First-principles data

Y2ScNbO7 (space group Cm) (+1.2% biaxial strain in the (010) plane) was studied in PBE, where its unit-cell edge length a equals 6.911 Å, its lattice constant b equals 9.432 Å, its cell length c equals 5.564 Å, its mass density equals 3.984 g/cc, its average nearest-neighbor distance equals 1.981 Å and its distance from oxygen to the closest atom in its first coordination shell equals 1.830 Å.